[r2SCAN meta-GGA] Sn₅CdTe₆ (C2/m, #12): volume = 32 A^3/atom
[PET-OMAD-S (machine-learned potential)] ordered Ti₀.₅Zr₁.₅Pd (P4mm, #99): volume = 18 A^3/atom